Computed values

Formula & Symmetry & Case & Functional & Remark & Result \\
\hline
As3In4N & P-4m2 & point defect P_N, 1 out of 4 & PBEsol & - & substitution energy -1.49 eV \\
Mo3S4Te4W & P-6m2 & point defect Br_S (next to 3 Mo), 1 out of 16 & LDA & doubtful & net spin moment of the cell 0.127 μB; largest spin moment on one atom 0.038 μB \\